Computed values

Crystal & Symmetry & System & Method & Remark & Result \\
\hline
calcium platinum gallium silicide CaPt$_{2}$GaSi & P4/nmm & - & MACE-MPA-0 (machine-learned potential) & - & formation energy -0.95 eV/atom \\
SnGeSe$_{2}$ & P4/mmm & - & DFT-r2SCAN & - & energy relative to the R-3m order 25.93 meV/atom \\
C$_{4}$Se$_{6}$ & P2$_{1}$/c & - & DFT (LDA) & doubtful: it includes the strain energy of another functional's geometry & formation energy 0.67 eV/atom \\
La2MnZnAs2S2 & P-4m2 & +1% biaxial strain in the (100) plane & MVS & - & largest spin moment on one atom 4.143 μB \\
AgH$_{4}$WNSe$_{4}$ & I$\bar{4}$ & on the lattice of AgH4WNS4 & r2SCAN+D3(BJ) & - & hole mass (harmonic mean over directions) 0.787 m_e; median energy of the optical transitions 3.609 eV \\
Sr$_{2}$SiPtO$_{6}$ & I4/m & - & N12-SX & - & theoretical band gap 2.24 eV \\
Pt$_{4}$Ni$_{3}$PdAu$_{4}$Al$_{4}$ & I4mm & - & DFT-HSE06 & - & density of states within about 0.4 eV of the Fermi level 0.245 states/eV per atom \\
Eu2Co3RuSi4 & C222 & +3% uniaxial strain along [010] & DFT-r2SCAN & - & volume 16.1 Å³/atom \\
Mn-Pb-Al compound Mn$_{2}$PbAl & P4/mmm & on the lattice of Mn2GaAl & DFT-PBEsol & - & mean distance to the nearest neighbour 2.482 Å; mean distance from the Pb site to its 14 nearest neighbours 2.743 Å \\
hafnium titanium vanadium selenide HfTiVSe$_{6}$ & P3m1 & - & DFT (LDA) & - & density of states within about 0.2 eV of the Fermi level 0.393 states/eV per atom; spin polarisation near the Fermi level 39.32 %; largest spin moment on one atom 1.089 μB \\
Ag6SnSO8 & I41/amd & - & GAM & - & volume 17.0 Å³/atom \\
La-Pt-Ni-Pd compound La$_{4}$PtNi$_{2}$Pd & Pmm2 & - & DFT-PBEsol & - & volume 23.2 Å³/atom \\